a-In-Zn-O (cation ratio In:Zn = 1:1), In atom (neighbours O at 2.14, 2.17, 2.19, 2.19, 2.20 and 2.32 Å; nearest metal Zn at 3.10 Å; 4.38 Å from the defect) at interstitial H (charge 0; as H on metal; nearest metals Zn at 1.7 Å, Zn at 1.9 Å, Zn at 2.5 Å, Zn at 3.1 Å and Zn at 3.1 Å) / HSE06 on r2SCAN geometries (remark: a learned potential made the glass; the structure isn't a minimum in HSE06; this form is never the stable one in HSE06) / N$_{s}$↑ − N$_{s}$↓ in the atom's PAW sphere: -0.001 electrons / atomic p spin population (PAW sphere): 0.000 electrons / on-site d spin population (PAW sphere): 0.001 electrons
a-InGaZnO$_{4}$ cooled at a rate of 270 × 10¹² K/s, Ga atom (neighbours O at 1.83, 1.83 and 1.88 Å; nearest metal Zn at 2.83 Å; 1.61 Å from the defect) with the most spin in its sphere at an O vacancy (charge +1; the missing O was bonded to 1 In, 1 Ga and 2 Zn; nearest metals Ga at 1.6 Å, Zn at 2.1 Å, In at 2.3 Å, Zn at 2.7 Å and Ga at 3.4 Å) / r2SCAN (remark: a learned potential made the glass; the structure isn't a minimum in HSE06; this form is never the stable one in HSE06) / N$_{s}$↑ − N$_{s}$↓ in the atom's PAW sphere: 0.088 electrons / atomic p spin population (PAW sphere): 0.104 electrons / on-site d spin population (PAW sphere): 0.005 electrons
a-Ga-Zn-O (cation ratio Ga:Zn = 5:1), Zn atom (neighbours O at 1.90, 1.93, 2.00 and 2.09 Å; nearest metal Ga at 2.85 Å; 5.06 Å from the defect) at an O vacancy (charge +1; the missing O was bonded to 2 Ga and 1 Zn; nearest metals Ga at 1.7 Å, Ga at 2.5 Å, Zn at 2.8 Å, Ga at 3.4 Å and Ga at 3.6 Å) / HSE06 on r2SCAN geometries (remark: a learned potential made the glass; it may ionize in a larger cell; this form is never the stable one in HSE06) / N$_{s}$↑ − N$_{s}$↓ in the atom's PAW sphere: 0.005 electrons / atomic p spin population (PAW sphere): 0.002 electrons / on-site d spin population (PAW sphere): 0.000 electrons
amorphous mixed oxide of indium, gallium and zinc in the atomic proportions 1:3:2, Ga atom (neighbours O at 1.81, 1.84, 1.86 and 1.87 Å; nearest metal Ga at 3.11 Å; 4.71 Å from the defect) at an O vacancy holding one H (charge 0; as H on metal; the missing O was bonded to 2 Ga and 1 Zn; nearest metals Ga at 1.6 Å, Ga at 1.9 Å, Zn at 2.2 Å, Ga at 3.2 Å and Ga at 3.3 Å) / LAK on r2SCAN geometries (remark: a learned potential made the glass; this form is never the stable one in HSE06) / N$_{s}$↑ − N$_{s}$↓ in the atom's PAW sphere: 0.002 electrons / atomic p spin population (PAW sphere): 0.002 electrons / on-site d spin population (PAW sphere): 0.001 electrons
amorphous Ga-Zn oxide (Ga:Zn = 1:1), Ga atom (neighbours O at 1.78, 1.84 and 1.88 Å; nearest metal Ga at 2.61 Å; 2.3 Å from the defect) at an O vacancy holding one H (charge 0; as H on metal; the missing O was bonded to 3 Ga; nearest metals Ga at 1.8 Å, Ga at 1.9 Å, Ga at 2.3 Å, Zn at 3.1 Å and Zn at 3.2 Å) / HSE06 on r2SCAN geometries (remark: a learned potential made the glass; this form is never the stable one in HSE06) / N$_{s}$↑ − N$_{s}$↓ in the atom's PAW sphere: 0.038 electrons / atomic p spin population (PAW sphere): 0.074 electrons / on-site d spin population (PAW sphere): 0.022 electrons
amorphous mixed oxide of indium, gallium and zinc in the atomic proportions 1:3:6, Zn atom (neighbours O at 1.89 and 1.90 Å; H at 1.73 Å; nearest metal Zn at 2.83 Å; 1.73 Å from the defect) with the most spin in its sphere at an O vacancy holding one H (charge 0; as H on metal; the missing O was bonded to 1 Ga and 3 Zn; nearest metals Zn at 1.8 Å, Ga at 1.9 Å, Zn at 2.2 Å, Zn at 2.7 Å and Zn at 3.5 Å) / LAK on r2SCAN geometries (remark: a learned potential made the glass; it may ionize in a larger cell; this form is never the stable one in HSE06) / N$_{s}$↑ − N$_{s}$↓ in the atom's PAW sphere: 0.061 electrons / atomic p spin population (PAW sphere): 0.065 electrons / on-site d spin population (PAW sphere): -0.002 electrons
glassy Ga$_{2}$O$_{3}$, Ga atom (neighbours O at 1.87, 1.90, 1.97, 2.02 and 2.07 Å; nearest metal Ga at 2.96 Å; 4.14 Å from the defect) at an O vacancy (charge +1; the missing O was bonded to 3 Ga; nearest metals Ga at 1.7 Å, Ga at 2.0 Å, Ga at 2.3 Å, Ga at 3.1 Å and Ga at 3.2 Å) / r2SCAN (remark: a learned potential made the glass; this form is never the stable one in HSE06) / N$_{s}$↑ − N$_{s}$↓ in the atom's PAW sphere: 0.004 electrons / atomic p spin population (PAW sphere): 0.003 electrons / on-site d spin population (PAW sphere): 0.001 electrons
a-In-Ga-O (cation ratio In:Ga = 1:5), Ga atom (neighbours O at 1.89, 1.91, 1.93, 1.93 and 2.01 Å; nearest metal Ga at 2.87 Å; 3.29 Å from the defect) at an O vacancy holding one H (charge 0; as H on metal; the missing O was bonded to 3 Ga; nearest metals Ga at 1.8 Å, Ga at 1.9 Å, Ga at 2.2 Å, Ga at 3.3 Å and In at 3.9 Å) / HSE06 on r2SCAN geometries (remark: a learned potential made the glass; the structure isn't a minimum in HSE06; this form is never the stable one in HSE06) / N$_{s}$↑ − N$_{s}$↓ in the atom's PAW sphere: 0.006 electrons / atomic p spin population (PAW sphere): 0.006 electrons / on-site d spin population (PAW sphere): 0.001 electrons
a-In-Zn-O (cation ratio In:Zn = 1:3), Zn atom (neighbours O at 1.92, 1.95 and 1.98 Å; H at 1.63 Å; nearest metal Zn at 2.82 Å; 1.63 Å from the defect) at an O vacancy holding two H (charge +1; as two H on metals; the missing O was bonded to 1 In and 3 Zn; nearest metals Zn at 1.9 Å, Zn at 2.1 Å, Zn at 2.2 Å, In at 2.4 Å and Zn at 3.0 Å) / r2SCAN (remark: a learned potential made the glass; the structure isn't a minimum in HSE06; this form is never the stable one in HSE06) / N$_{s}$↑ − N$_{s}$↓ in the atom's PAW sphere: 0.006 electrons / atomic p spin population (PAW sphere): 0.018 electrons / on-site d spin population (PAW sphere): 0.020 electrons
a-In-Ga-O (cation ratio In:Ga = 1:1), Ga atom (neighbours O at 1.83, 1.94, 2.04 and 2.10 Å; nearest metal Ga at 2.71 Å; 1.73 Å from the defect) with the most spin in its sphere at an O vacancy (charge +1; the missing O was bonded to 1 In and 2 Ga; nearest metals Ga at 1.7 Å, Ga at 1.7 Å, In at 2.6 Å, In at 3.6 Å and In at 3.9 Å) / LAK on r2SCAN geometries (remark: a learned potential made the glass; this form is never the stable one in HSE06) / N$_{s}$↑ − N$_{s}$↓ in the atom's PAW sphere: 0.072 electrons / atomic p spin population (PAW sphere): 0.085 electrons / on-site d spin population (PAW sphere): 0.009 electrons
amorphous mixed oxide of indium, gallium and zinc in the atomic proportions 1:1:2, Zn atom (neighbours O at 1.89, 2.04 and 2.09 Å; nearest metal Zn at 2.56 Å; 2.07 Å from the defect) at an O vacancy (charge +1; the missing O was bonded to 1 In, 1 Ga and 2 Zn; nearest metals Zn at 1.8 Å, Zn at 2.1 Å, In at 2.1 Å, Ga at 2.4 Å and Zn at 3.5 Å) / LAK on r2SCAN geometries (remark: a learned potential made the glass; it may ionize in a larger cell; this form is never the stable one in HSE06) / N$_{s}$↑ − N$_{s}$↓ in the atom's PAW sphere: 0.047 electrons / atomic p spin population (PAW sphere): 0.052 electrons / on-site d spin population (PAW sphere): 0.010 electrons
a-Ga-Zn-O (cation ratio Ga:Zn = 1:2), Zn atom (neighbours O at 1.88, 1.95, 2.00 and 2.02 Å; nearest metal Ga at 2.56 Å; 3.62 Å from the defect) at an O vacancy holding one H (charge 0; as H on metal; the missing O was bonded to 1 Ga and 2 Zn; nearest metals Zn at 1.4 Å, Zn at 2.0 Å, Ga at 2.6 Å, Ga at 3.2 Å and Zn at 3.5 Å) / LAK on r2SCAN geometries (remark: a learned potential made the glass; this form is never the stable one in HSE06) / N$_{s}$↑ − N$_{s}$↓ in the atom's PAW sphere: -0.002 electrons / atomic p spin population (PAW sphere): -0.003 electrons / on-site d spin population (PAW sphere): 0.000 electrons